[transition-state theory on HSE06-D3(BJ)//r2SCAN+rVV10] a-SiO2 with a surface OH coverage of 4.1 per nm², reaction Ru(PhEt)(Et-chd) → Ru(PhEt)* + Et-chd (Ru(PhEt)(Et-chd) = (1-ethyl-1,4-cyclohexadiene)(ethylbenzene)ruthenium) at a full inhibitor layer of bis(dimethylamino)dimethylsilane (bound by SiMe2(NMe2)2 + H* → SiC4H12N* + C2H7N; 2.1 per nm²), less one molecule per cell,, at a gas pressure of 10 Pa, in a 1.45 nm² simulation cell (remark: not checked against measurements; from a constrained structure, not a true saddle; one patch of a glass that a learned potential made; the constraint may raise the top; the products lie above the transition state; the reference layer relaxed to a lower form; the slab has a lower form; with estimated vibrations): log10 of the rate constant of the reaction from the adsorbed state in s⁻¹ (250 °C) = -17.4
[transition-state theory on ωB97M-V//r2SCAN+rVV10] amorphous Si3N4 with 4.3 NH2 and 4.3 NH per nm², reaction Mo(CO)6 → MoC6O6(NH2)* (in which the surface's Si-N bond parts, with what it took from the surface in brackets) at a full inhibitor layer of CF3COOH (bound by CF3COOH + NH2* → C2O2F3* + NH3; 3.4 per nm²), less one molecule per cell,, 1.16 nm² cell, gas at 10 Pa (remark: not checked against measurements; its edge-sharing tetrahedra may be unusually reactive; one patch of a glass that a learned potential made; the slab has a lower form; with estimated vibrations): log10 of the rate constant of the reaction from the adsorbed state in s⁻¹ (250 °C) = -10.1
[transition-state theory on ωB97M-V//r2SCAN+rVV10] amorphous TiO2 with 4.1 OH per nm², reaction aniline → aniline* (which only swaps a proton with the surface), 1.46 nm² cell, gas at 10 Pa (remark: r2SCAN+rVV10 missed its lab check on sticking probabilities; one patch of a glass that a learned potential made; the saddle may be that of another motion; the step only swaps a proton, and leaves the molecule whole; with estimated vibrations): log10 of the rate constant of the reaction from the adsorbed state in s⁻¹ (250 °C) = 0.4
[transition-state theory on optB88-vdW//r2SCAN+rVV10] Cu(111) (clean surface), reaction [CH3O3S]* + HfCp(NMe2)3 → NMe2* + [CH3O3S]Hf(C5H5)(NMe2)2* (HfCp(NMe2)3 = (cyclopentadienyl)tris(dimethylamido)hafnium) at a full inhibitor layer of methanesulfonic acid (bound by MeSO3H → CH3SO3* + ½ H2; 5.4 per nm²), less one molecule per cell,, at a gas pressure of 10 Pa, in a 1.48 nm² simulation cell (remark: not checked against measurements; an unconfirmed saddle; the reference layer relaxed to a lower form; with estimated vibrations): log10 of the rate constant of the reaction from the adsorbed state in s⁻¹ (250 °C) = -1.8
[transition-state theory on rev-vdW-DF2//r2SCAN+rVV10] Ru(0001) (clean surface), reaction Ru(PhEt)(Et-chd) → Ru(PhEt)* + Et-chd* (Ru(PhEt)(Et-chd) = (1-ethyl-1,4-cyclohexadiene)(ethylbenzene)ruthenium) at a full inhibitor layer of butanethiol (bound by BuSH → C4H9S* + ½ H2; 5.7 per nm²), at a gas pressure of 10 Pa, in a 1.57 nm² simulation cell (remark: not checked against measurements; a surface atom is drawn up, over an unknown barrier; from a constrained structure, not a true saddle; its electronic state is in doubt; with estimated vibrations): log10 of the rate constant of the reaction from the adsorbed state in s⁻¹ (250 °C) = -59.9
[transition-state theory on optB88-vdW//r2SCAN+rVV10] Mo(110) with a (2×1) overlayer of 0.5 ML O in threefold hollow sites, reaction aniline → NHPh* + H* (by N-H scission, with the H going to the surface's O), at a gas pressure of 10 Pa, in a 1.12 nm² simulation cell (remark: r2SCAN+rVV10 missed its lab check on sticking probabilities; with estimated vibrations): log10 of the rate constant of the reaction from the adsorbed state in s⁻¹ (250 °C) = 5.9
[transition-state theory on optB88-vdW//r2SCAN+rVV10] W(110) (clean surface), reaction [S]* + MoO2Cl2 → Cl* + [S]MoO2Cl* at a full inhibitor layer of butanethiol (bound by BuSH → C4H9* + S* + ½ H2; 2.7 per nm²), at a gas pressure of 10 Pa, in a 1.48 nm² simulation cell (remark: not checked against measurements; from a constrained structure, not a true saddle; the adsorbed precursor is ionized, so this holds only at about one per cell; the top may be a constrained point on the way into the layer; with estimated vibrations): log10 of the rate constant of the reaction from the adsorbed state in s⁻¹ (400 °C) = 9.1
[transition-state theory on optB88-vdW//r2SCAN+rVV10] a-HfO2 with a surface OH coverage of 6.7 per nm², reaction HfI4 → HfI4* (between the inhibitors) at a full inhibitor layer of (dimethylamino)trimethylsilane (bound by SiMe3(NMe2) + H* → SiC3H9* + C2H7N; 2.5 per nm²), less one molecule per cell,, at a gas pressure of 10 Pa, in a 1.19 nm² simulation cell (remark: not checked against measurements; a higher saddle may lie on the way; a lower path may exist; from a constrained structure, not a true saddle; one patch of a glass that a learned potential made; the top may be a constrained point on the way into the layer; with estimated vibrations): log10 of the rate constant of the reaction from the adsorbed state in s⁻¹ (250 °C) = 7.0
[transition-state theory on HSE06-D3(BJ)//r2SCAN+rVV10] a-Al2O3 with a surface OH coverage of 7.2 per nm², reaction nPrCOOH → C4H7O2* + H* (nPrCOOH = butanoic acid), at a gas pressure of 10 Pa, in a 1.11 nm² simulation cell (remark: r2SCAN+rVV10 missed its lab check on sticking probabilities; one patch of a glass that a learned potential made; the slab has a lower form): log10 of the rate constant of the reaction from the adsorbed state in s⁻¹ (250 °C) = 13.0
[transition-state theory on optB88-vdW//r2SCAN+rVV10] clean TiN(100), reaction [C4H9N]H* + Ru(EtCp)2 → [C4H9N]Ru(EtCp)* + EtCpH (Ru(EtCp)2 = bis(ethylcyclopentadienyl)ruthenium) at a full inhibitor layer of butylamine (bound by BuNH2 → C4H10N* + ½ H2; 5.6 per nm²), at a gas pressure of 10 Pa, in a 1.78 nm² simulation cell (remark: not checked against measurements; a structure isn't fully relaxed; from a constrained structure, not a true saddle; its electronic state is in doubt; with estimated vibrations): log10 of the rate constant of the reaction from the adsorbed state in s⁻¹ (250 °C) = -57.0